LDA on r²SCAN+rVV10 geometries gives a slab model of the tetragonal HfO₂ (101) surface (P42/nmc, free-standing, 6 cation layers) (indexed on a 3.6 × 3.6 × 5.2 Å cell, with 2 H2O taken up on each face, doped with 2 Gd for Hf and 1 O vacancy per 45 Å² cell, dopants in the second cation layer at the face with the lower vacuum level before doping) (remark: the same calculation in r2SCAN+rVV10 missed its lab check; the doped film is only metastable with the dopants in the middle) a segregation energy (mid-film reference, negative values favorable) of 0.068 eV per Gd.

r²SCAN+rVV10 predicts that a free-standing (-111) slab of monoclinic (P21/c) Hf₀.₅Zr₀.₅O₂ with 6 cation layers (Hf and Zr in alternate planes, with 2 H2O taken up on each face, doped with 2 Gd for Hf and 1 O vacancy per 44 Å² cell, dopants in the second cation layer at the face with the higher vacuum level before doping) (remark: this method missed its lab check) has a segregation energy (mid-film reference, negative values favorable) of -0.252 eV per Gd.